Computed values

* indium aluminum phosphide (In3Al2P5) in No. 12: HSE06 density of states within about 0.2 eV of the Fermi level 0.333 states/eV per atom
* Y3AsS2(100) slab in No. 71, t_film = 5.9 Å: HSEsol density of states within about 0.2 eV of the Fermi level 0.276 states/eV per atom
* Y2Cr2CSi2 in C2/m, (100) surface, 4.3 Å film: optPBE-vdW density of states within about 0.2 eV of the Fermi level 0.908 states/eV per atom, spin polarisation near the Fermi level 13.44 %, largest spin moment on one atom 2.988 μB
* intermetallic MgTi2Mo(110) slab in No. 123, t_film = 11.4 Å: PBEsol density of states within about 0.2 eV of the Fermi level 1.229 states/eV per atom